interstitial hydrogen in amorphous indium gallium zinc oxide (In:Ga:Zn = 10:1:1); DD-PBE0 (remark: a learned potential made the glass; the activation energy is too high, to judge by measurements); standard deviation over samples of the long-range migration barrier from the deepest site, charge +1 0.15 eV
interstitial hydrogen in low-density amorphous InGaZnO₄ (4.75 g/cm³); DD-PBE0 (remark: a learned potential made the glass; the activation energy is too high, to judge by measurements); standard deviation over samples of the long-range migration barrier from the deepest site, charge +1 0.20 eV